| crystal | case | functional | remark | surface stress along the cell's 5.27 Å edge (positive if tensile) [N/m] | surface stress perpendicular to the cell's 5.27 Å edge (positive if tensile) [N/m] | magnitude of the shear surface stress along the cell's 5.27 Å edge [N/m] |
|---|---|---|---|---|---|---|
| vacuum-separated Hf0.5Zr0.5O2 (110) slab containing 8 cation layers and constructed from the monoclinic structure (space group P21/c) | alternating planes of hafnium and zirconium, uptake of 3 HF per 38 Å² cell on each face | r2SCAN+rVV10 | not checked against measurements | 0.67 | -0.03 | 0.22 |